{"formula": "H-Si(110) surface with each top Si atom singly terminated", "case": "etch step (*Si)(*SiH)2SiH + NF2(g) → (*Si)(*SiH)2Si• + NHF2(g) (NF2• taking H), 1.25 nm² cell", "xc": "RPBE//r2SCAN+rVV10", "remark": "r2SCAN+rVV10 missed its lab check on barriers; semilocal DFT tends to lower or remove radicals' barriers", "Ea (from the adsorbed state) [eV]": 0.40, "transition-state energy minus the sum of the isolated reactant energies [eV]": 0.48, "transition-state energy relative to the adsorbed products [eV]": 0.30, "overall energy barrier (largest increase from any state to a subsequent one, including desorption) [eV]": 0.48}
{"formula": "non-crystalline As₂Se₃", "case": "reaction As-Se + HCl → As-Cl + H-Se of one molecule with one As-Se bond, lowest found in a search over such bonds", "xc": "PBE0-D3(BJ) on r2SCAN+rVV10 geometries", "remark": "barely checked against measurements; a learned potential made the glass; probably about 0.2 eV too low, to judge by coupled cluster on molecules; the attacked bond doesn't fully break", "barrier height ΔE‡ relative to the infinitely separated molecule and glass [eV]": 0.29}
{"formula": "ordered Hf₀.₅Zr₀.₅O₂", "sg": "Pc", "case": "Y–vacancy complex (Y_Zr–Vac_O), polar orthorhombic phase, Hf and Zr in alternate (001) planes, charge +2, spin 1/2, on the O site with 1 Hf and 2 Zr at a mean 2.11 Å, about C1 symmetry, nucleus: Zr with 7 O at 2.02 to 2.27 Å, 3.07 Å from the atom with the most spin", "xc": "hybrid DFT (HSE06)", "CQ(⁹¹Zr) [MHz]": -21.7, "electric field gradient asymmetry parameter": 0.64, "Voronoi atomic spin population ρ [electrons]": -0.007, "s-projected spin magnetization within the atom's PAW sphere [electrons]": -0.001, "d contribution to the site's PAW-sphere spin magnetisation [electrons]": -0.005}
{"formula": "In-Ga-Zn oxide (amorphous, 1:3:2 metal atomic ratio)", "case": "Ga atom (bonded to 4 O; 3.26 Å from the defect) at an O vacancy (charge 0; the missing O was bonded to 1 In and 2 Ga; nearest metals Ga at 1.8 Å, In at 1.8 Å, Ga at 2.8 Å, Ga at 3.3 Å and Zn at 3.3 Å)", "xc": "LAK on r2SCAN geometries", "remark": "such values missed their lab check; a learned potential made the glass", "⁷¹Ga QCC (C_Q) [MHz]": 21.7}
{"formula": "In-O bond breaking by acid hydrolysis (H₃O⁺, aqueous) in the In(OH)F(H₂O)-OIn(OH)₂(H₂O) cluster model of In₂O₃", "case": "3 further explicit waters, etchant at 1 mol/L, hydrolysis", "xc": "ωB97M-V/SMD//B3LYP-D4", "remark": "this method missed its lab check; the metal has fewer neighbors than in many solids, so may react far more easily than its film; the metal may hold too few waters; ωB97M-V's barriers on metals are below measured ones; forms with a further bridge, which can be much lower, were left out", "free energy of activation ΔG_act (25 °C, max. rise from reactants or any prior minimum) [kJ/mol]": 42.4, "log10(k_Eyring/s⁻¹) per bond at 25 °C with 1 mol/L etchant": 5.4}
{"formula": "boron-doped diamond (Fd-3m, 3.12% of C sites substituted, 5.5×10²¹ cm⁻³)", "case": "periodic array of neutral dopants, at the undoped r2SCAN lattice, no spin-orbit coupling", "xc": "LAK on r2SCAN geometries", "remark": "not checked against measurements", "band velocity at the Fermi surface normalized to the undoped band's (corrected for the dopant array's band folding)": 0.97, "unfolded-band spectral weight at kF [%]": 84, "relative B weight in the band's Fermi-surface states [%]": 8.5, "wavefunction weight of the undoped band on the replaced atom at kF [%]": 3.1}
{"formula": "C54-TiSi₂(111) surface step SiH₃Cl(a) → SiH₃(a) + Cl(a) (Si-terminated, 1.7 C₆H₆/nm² preadsorbed)", "case": "1.82 nm² cell", "xc": "r2SCAN+rVV10//rev-vdW-DF2", "remark": "the same calculation in rev-vdW-DF2 missed its lab check on clean surfaces' barriers; only an estimate, as no saddle converged; the clean surface's value is doubtful; the clean surface's cell may differ in width", "difference in gas-referenced transition-state energy between the covered and clean surfaces (covered − clean) [eV]": -0.27}
{"formula": "substitutional Nb impurity at a lattice site 4.4 Å beneath the (101̄1) surface of Ru", "xc": "r2SCAN+rVV10 on rescaled rev-vdW-DF2 geometries", "remark": "the same calculation in rev-vdW-DF2 missed its lab check on pure metals", "E_f(Nb_Ru) with respect to solid Nb and Ru [eV]": -0.65}
{"formula": "pristine MgO(100)", "case": "ordered monolayer of the sulfonic acid C18H38O3S (R-SO3H → RSO3* + H*, R = octadecyl, H* on a surface anion), 4.55 molecules per nm², 2 per cell", "xc": "rev-vdW-DF2", "number of gauche defects in the tails [per cell]": 0, "average number of bonds between adsorbate and surface, Nb [per molecule]": 2, "average adsorbate–substrate bond length d(O–Mg) [Å]": 2.05}
{"formula": "carborundum", "sg": "F4̄3m", "case": "Cu substituting for Si at the Si-core Lomer edge dislocation, Burgers vector 1/2⟨110⟩, line along ⟨110⟩, glide plane (001), core structure: 5/7 ring, one defect per 12.3 Å of line", "xc": "DFT (r2SCAN)", "remark": "the crystal between the cell's cores is strongly sheared", "Cu nearest-neighbour distance at the dislocation core (q = -1) [Å]": 2.08, "Löwdin charge on Cu at the dislocation core in charge state -1 [e]": 1.03, "Hirshfeld-projected atomic moment of copper at the dislocation core for defect charge -1 [μB]": 0.57, "separation between the most favourable binding site and the centre of the dislocation core in charge state -1 [Å]": 1.8, "percentage excess in Voronoi volume, in the pristine core, at its preferred site in charge state -1 [%]": 14.5}
{"formula": "dicobalt hexacarbonyl tert-butylacetylene (CCTBA) on bare iridium (111)", "case": "coverage 0.63 per nm², intact", "xc": "r2SCAN+rVV10", "remark": "this method missed its lab check; partly dissociated, with a bond stretched by over 18%; at best metastable, as a reacted form is lower in r2SCAN+rVV10", "energy of adsorption, negative when adsorption is favorable [eV]": -6.00}
{"formula": "α-Al₂O₃ (0001), clean surface", "case": "top Al atom (originally bonded to 3 O) carrying 3 Cl and 2 N2H4 (the surface has 3 H on its O atoms), 1.37 nm² cell", "xc": "r2SCAN+rVV10", "remark": "a state may be metastable", "atoms-in-molecules (AIM) Bader charge of Al [e]": 2.50, "total Bader charge of the ligands [e]": -2.54, "outward shift of the Al atom [Å]": 3.14, "residual coordination number of the Al atom to the surface": 0}